{"compound": "Li2La4AgAuO4Se4", "space_group": "I-42m", "method": "HSE06", "energy relative to the composition-weighted average of LiLa2AgO2Se2 and LiLa2AuO2Se2 in their P-4m2 forms [meV/atom]": -0.285}